DFT results

RPBE//rev-vdW-DF2 predicts that cyclic CCCHCHCCHCHCH adsorbed on the Rh(100) surface (remark: the same calculation in rev-vdW-DF2 missed its lab check) has a formation energy referenced to gas-phase CH4 and H2 of 11.01 eV.